## cubic Laves phase ZrMo2, neutral Zr-site vacancy (VZr), 24 atoms per supercell
rSCAN results
N(E) within ~0.4 eV of EF: 0.795 states/eV per atom

## Mn2NiZn in P4/mmm, (110) surface plane, film thickness 8.3 Å
DFT-PBE results
calculated E_gap: 0.0 eV